Formula; Symmetry; System; Method; Remark; Reciprocal of the direction-averaged inverse hole effective mass [mₑ]
rhombohedral Na₂MgHgF₆; R3; R3 ordering, 77% unlike pairs; rMS-RPBEl; doubtful; 5.115
triclinic C₈H₂₆Al₂N₄; P-1; 4.5 GPa; rVV10; -; 2.868
tetragonal yttrium oxytelluride (Y₂O₂Te); I4/mmm; ε_biax = +2% in the (110) plane; LDA; -; 0.427
monoclinic Ga₂Al₄P₃As₃; Cm; -; PBEsol; -; 0.233